Calculated properties

At the LDA level, In5N4Sb (I-4, No. 82) (remark: doubtful: it includes the strain energy of another functional's geometry) shows a formation energy of 0.00 eV atom⁻¹. According to r2SCAN+D3(BJ), Sr3SiO (Imma, No. 74) (remark: doubtful: it includes the strain energy of another functional's geometry) has a formation energy of -1.53 eV atom⁻¹.